First-principles data

abstraction ReF6(g) + H(g) → ReF5(g) + HF(g)
functional: ωB97X-D3(BJ)
ΔS‡(298 K, 1 bar) from separated reactants on the triplet surface: -83.4 J/(mol K)
ZPE correction to ΔH‡ (triplet surface, relative to separated reactants): 6.5 kJ mol⁻¹

formation of Si(CH2)(CH3)3 and H2O from Si(CH3)4 and OH via gas-phase abstraction
functional: ωB97X-D3(BJ)
entropy of the doublet transition state relative to the separated reactants at 298 K and 1 bar: -107.0 J/(mol K)
zero-point vibrational energy contribution to the enthalpy of activation from separated reactants along the doublet path: -5.4 kJ mol⁻¹

gas-phase reaction Si(CH3)3(N(CH3)2) + SiCl(OSiH3)3 → SiCl(CH3)3 + Si(OSiH3)3(N(CH3)2), second reactant: a molecular model of a chloride; surface modeled: silica
functional: ωB97X-D3(BJ)
ΔS‡(298 K, 1 bar) relative to separated reactants on the singlet surface: -273.4 J/(mol K)
ZPE correction to the singlet barrier height measured from the isolated reactants: 18.4 kJ mol⁻¹

the gas-phase reaction Hf(CH3O)3Cp + cyclo[OSiH2OSiH2OSiH2] → Hf(OSiH2OSiH2OSiH2(cyclo[CHCHCHCHCH]))(CH3O)3, second reactant: a molecular model of a siloxane ring of three Si; surface modeled: silica
functional: ωB97X-D3(BJ)
ΔS‡(298 K, 1 bar) relative to separated reactants on the singlet surface: -203.6 J/(mol K)
ZPE correction to the singlet barrier height measured from the isolated reactants: 2.2 kJ mol⁻¹

gas-phase proton-transfer reaction Ni(CH2CHCH2)2 + N2H4 → Ni(CH2CHCH2)(NH2NH) + CH3CHCH2
functional: ωB97X-D3(BJ)
ΔS‡(298 K, 1 bar) relative to separated reactants on the singlet surface: -153.8 J/(mol K)
ZPE correction to the singlet barrier height measured from the isolated reactants: -8.4 kJ mol⁻¹

formation of BBr2 and CH3Br from BBr3 and CH3 via gas-phase abstraction
functional: ωB97X-D3(BJ)
entropy of the doublet transition state relative to the separated reactants at 298 K and 1 bar: -128.0 J/(mol K)
zero-point vibrational energy contribution to the enthalpy of activation from separated reactants along the doublet path: 15.2 kJ mol⁻¹

gas-phase reaction HfCl4 + cyclo[NHSiH2NHSiH2] → Hf(cyclo[NSiH2NHSiH2])Cl3 + HCl, second reactant: a molecular model of a silazane ring of two Si; surface modeled: silicon nitride
functional: ωB97X-D3(BJ)
remark: a structure keeps a stray imaginary mode
ΔS‡(298 K, 1 bar) relative to separated reactants on the singlet surface: -160.6 J/(mol K)
ZPE correction to the singlet barrier height measured from the isolated reactants: -6.8 kJ mol⁻¹

gas-phase proton-transfer reaction SiCl4 + HN(CH3)2 → SiCl3N(CH3)2 + HCl
functional: ωB97X-D3(BJ)
ΔS‡(298 K, 1 bar) relative to separated reactants on the singlet surface: -166.6 J/(mol K)
ZPE correction to the singlet barrier height measured from the isolated reactants: 3.2 kJ mol⁻¹

the gas-phase reaction MoCl5 + SiH3NHSiH3 → Mo(N(SiH3)2)Cl4 + HCl, second reactant: a molecular model of an imide bridge; surface modeled: silicon nitride
functional: ωB97X-D3(BJ) (ωB97X-V for some structures)
entropy of the doublet transition state relative to the separated reactants at 298 K and 1 bar: -205.5 J/(mol K)
zero-point vibrational energy contribution to the enthalpy of activation from separated reactants along the doublet path: -8.0 kJ mol⁻¹

gas-phase reaction Hf(CH3O)3Cp + HOSiH2OSiH2OH → Hf(OSiH2OSiH2OH)(CH3O)2Cp + CH3OH, second reactant: a molecular model of a pair of neighbouring silanols; surface modeled: silica
functional: ωB97X-D3(BJ)
ΔS‡(298 K, 1 bar) relative to separated reactants on the singlet surface: -239.6 J/(mol K)
ZPE correction to the singlet barrier height measured from the isolated reactants: 0.4 kJ mol⁻¹

gas-phase protolysis Ir(MeCp)(cod) + HCl → Ir(cod)Cl + MeCpH, MeCpH: 1-methylcyclopentadiene, cod: 1,5-cyclooctadiene
functional: ωB97X-D3(BJ)
ΔS‡(298 K, 1 bar) relative to separated reactants on the singlet surface: -150.1 J/(mol K)
ZPE correction to the singlet barrier height measured from the isolated reactants: 7.1 kJ mol⁻¹

gas-phase reaction MoCl5 + Si(NH2)(OSiH3)3 → Mo(NH2)Cl4 + SiCl(OSiH3)3, second reactant: a molecular model of an amino group on oxide; surface modeled: silicon oxynitride
functional: ωB97X-D3(BJ)
entropy of the doublet transition state relative to the separated reactants at 298 K and 1 bar: -223.8 J/(mol K)
zero-point vibrational energy contribution to the enthalpy of activation from separated reactants along the doublet path: 6.2 kJ mol⁻¹

the gas-phase reaction HN(CH3)2 + cyclo[CH2SiH2CH2SiH2] → CH3N(CH3)SiH2CH2SiH2CH3, second reactant: a molecular model of a carbosilane ring of two Si; surface modeled: a low-k organosilicate
functional: ωB97X-D3(BJ)
ΔS‡(298 K, 1 bar) relative to separated reactants on the singlet surface: -169.7 J/(mol K)
ZPE correction to the singlet barrier height measured from the isolated reactants: 1.7 kJ mol⁻¹

gas-phase proton-transfer reaction Ga(CH3)3 + H2O2 → Ga(CH3)2(OOH) + CH4
functional: ωB97X-D3(BJ)
ΔS‡(298 K, 1 bar) relative to separated reactants on the singlet surface: -157.2 J/(mol K)
ZPE correction to the singlet barrier height measured from the isolated reactants: -3.3 kJ mol⁻¹

AlH(CH3)2 + SiH2Cl2 → AlH2(CH3) + SiHCl2CH3 (gas-phase ligand exchange)
functional: ωB97X-D3(BJ)
ΔS‡(298 K, 1 bar) relative to separated reactants on the singlet surface: -190.0 J/(mol K)
ZPE correction to the singlet barrier height measured from the isolated reactants: 12.3 kJ mol⁻¹

gas-phase oxidative-addition pathway from Co(CO)2(NO) + NH3 to CoH(NH2)(CO)2(NO)
functional: ωB97X-D3(BJ)
remark: spin-contaminated
ΔS‡(298 K, 1 bar) relative to separated reactants on the singlet surface: -142.2 J/(mol K)
ZPE correction to the singlet barrier height measured from the isolated reactants: -4.8 kJ mol⁻¹

gas-phase proton-transfer reaction RuOF4 + HCl → RuOClF3 + HF
functional: ωB97X-D3(BJ)
ΔS‡(298 K, 1 bar) relative to separated reactants on the singlet surface: -141.5 J/(mol K)
ZPE correction to the singlet barrier height measured from the isolated reactants: 0.9 kJ mol⁻¹

gas-phase ligand exchange Cu(acac)2 + SiH3N(CH3)2 → Cu(N(CH3)2)(acac) + SiH3OC(CH3)(CHC(CH3)(O)), acac: acetylacetonate
functional: ωB97X-D3(BJ)
entropy of the doublet transition state relative to the separated reactants at 298 K and 1 bar: -188.8 J/(mol K)
zero-point vibrational energy contribution to the enthalpy of activation from separated reactants along the doublet path: 2.3 kJ mol⁻¹

gas-phase addition pathway from CrO2Cl2 + H2O to CrO(OH)2Cl2
functional: ωB97X-D3(BJ)
ΔS‡(298 K, 1 bar) relative to separated reactants on the singlet surface: -151.6 J/(mol K)
ZPE correction to the singlet barrier height measured from the isolated reactants: -0.6 kJ mol⁻¹

gas-phase oxygen transfer Pt(CH3)2(cod) + N2O → PtO(CH3)2(cod) + N2, cod: 1,5-cyclooctadiene
functional: ωB97X-D3(BJ)
ΔS‡(298 K, 1 bar) relative to separated reactants on the singlet surface: -127.7 J/(mol K)
ZPE correction to the singlet barrier height measured from the isolated reactants: -7.2 kJ mol⁻¹

formation of MoO2Cl and CH3Cl from MoO2Cl2 and CH3 via gas-phase abstraction
functional: ωB97X-D3(BJ)
entropy of the doublet transition state relative to the separated reactants at 298 K and 1 bar: -127.4 J/(mol K)
zero-point vibrational energy contribution to the enthalpy of activation from separated reactants along the doublet path: 10.5 kJ mol⁻¹

gas-phase oxidative-addition pathway from Mo(CO)5 + CH3OH to MoH(CH3O)(CO)5
functional: ωB97X-D3(BJ)
ΔS‡(298 K, 1 bar) relative to separated reactants on the singlet surface: -151.3 J/(mol K)
ZPE correction to the singlet barrier height measured from the isolated reactants: -10.7 kJ mol⁻¹

gas-phase reaction CH3CH2SH + cyclo[OSiH2OSiH2OSiH2] → CH3CH2SSiH2OSiH2OSiH2OH, second reactant: a molecular model of a siloxane ring of three Si; surface modeled: silica
functional: ωB97X-D3(BJ)
ΔS‡(298 K, 1 bar) relative to separated reactants on the singlet surface: -174.2 J/(mol K)
ZPE correction to the singlet barrier height measured from the isolated reactants: 0.1 kJ mol⁻¹

the gas-phase protolysis MoO2F2 + CH3OH → MoO2(CH3O)F + HF
functional: ωB97X-D3(BJ)
ΔS‡(298 K, 1 bar) relative to separated reactants on the singlet surface: -159.5 J/(mol K)
ZPE correction to the singlet barrier height measured from the isolated reactants: -3.8 kJ mol⁻¹